{"formula": "Cs3IrF7 (cesium iridium fluoride)", "sg": "#127", "xc": "r2SCAN", "remark": "the magnetic order is undecided", "net magnetic moment [μB/atom]": 0.09}
{"formula": "PrO4N", "sg": "#54", "xc": "r2SCAN+D4", "remark": "4f moments left out", "net magnetic moment [μB/atom]": 0.00}
{"formula": "Hg3CdSe4", "sg": "Pmn21", "xc": "HSE06+D3", "net magnetic moment [μB/atom]": 0.00}
{"formula": "zinc orthostannate (Zn2SnO4)", "sg": "#55", "xc": "r2SCAN+rVV10", "net magnetic moment [μB/atom]": 0.00}
{"formula": "Mn3Ni7 intermetallic", "sg": "#12", "xc": "r2SCAN", "remark": "the magnetic order is undecided", "net magnetic moment [μB/atom]": 1.56}
{"formula": "V6ReGa intermetallic", "sg": "#200", "xc": "r2SCAN", "net magnetic moment [μB/atom]": 0.00}
{"formula": "CuI3 (copper iodide)", "sg": "#2", "xc": "r2SCAN+rVV10", "net magnetic moment [μB/atom]": 0.00}
{"formula": "SrBi2 intermetallic", "sg": "#11", "xc": "r2SCAN", "net magnetic moment [μB/atom]": 0.00}
{"formula": "NdPdSn intermetallic", "sg": "#189", "xc": "BEEF-vdW", "remark": "4f moments left out", "net magnetic moment [μB/atom]": 0.00}
{"formula": "half-Heusler SnRhTi", "xc": "PBEsol", "net magnetic moment [μB/atom]": 0.00}
{"formula": "RbU3O9 (rubidium uranium oxide)", "sg": "#191", "xc": "r2SCAN", "remark": "the magnetic order is undecided", "net magnetic moment [μB/atom]": 0.08}
{"formula": "Sc3In intermetallic", "sg": "#221", "xc": "r2SCAN", "net magnetic moment [μB/atom]": 0.47, "measured": "Sc3In (P63/mmc): saturation moment per atom 0.03 μB"}
{"formula": "Mn3Pd5Sn2", "sg": "R-3m", "xc": "r2SCAN+rVV10", "net magnetic moment [μB/atom]": 0.86}
{"formula": "ZrTi2Ga5 intermetallic", "sg": "#139", "xc": "r2SCAN+rVV10", "net magnetic moment [μB/atom]": 0.00}
{"formula": "Zn8RuTa7O28 (zinc ruthenium tantalum oxide)", "sg": "#1", "xc": "r2SCAN", "remark": "the magnetic order is undecided", "net magnetic moment [μB/atom]": 0.07}
{"formula": "Y4Zn3In", "sg": "R-3m", "xc": "r2SCAN", "net magnetic moment [μB/atom]": 0.00}
{"formula": "La3MgAlS7 (lanthanum magnesium aluminum sulfide)", "sg": "#173", "xc": "HSE06", "net magnetic moment [μB/atom]": 0.00}
{"formula": "Sc31RhAg32 intermetallic", "sg": "#229", "xc": "r2SCAN", "net magnetic moment [μB/atom]": 0.00}
{"formula": "LaNiAs2 (lanthanum nickel arsenide)", "sg": "#119", "xc": "r2SCAN", "net magnetic moment [μB/atom]": 0.00}
{"formula": "spinel CdDy2S4", "xc": "r2SCAN", "remark": "4f moments left out", "net magnetic moment [μB/atom]": 0.00}
{"formula": "PdAu2Te6", "sg": "P-31m", "xc": "r2SCAN+rVV10", "net magnetic moment [μB/atom]": 0.00}
{"formula": "YIr2P", "sg": "Pnma", "xc": "r2SCAN", "net magnetic moment [μB/atom]": 0.00}
{"formula": "MnW12Mo11O48 (manganese tungsten molybdenum oxide)", "sg": "#65", "xc": "r2SCAN+U", "remark": "the magnetic order is undecided", "net magnetic moment [μB/atom]": 0.54}
{"formula": "Sb2AsS2", "sg": "#12", "xc": "r2SCAN+D4", "net magnetic moment [μB/atom]": 0.00}